formula, symmetry, method, result
C6H6CuN2O4, C2/c, r2SCAN+rVV10, minimum carbon–hydrogen bond distance d_min 1.08 angstrom; minimum carbon–oxygen bond distance d_min 1.24 angstrom; minimum carbon–nitrogen bond distance d_min 1.33 angstrom; minimum copper–oxygen bond distance d_min 1.96 angstrom
monoclinic Mg5AgSe6, "C2/m, no. 12", DFT-r2SCAN, minimum magnesium–selenium bond distance d_min 2.66 angstrom; minimum silver–selenium bond distance d_min 2.73 angstrom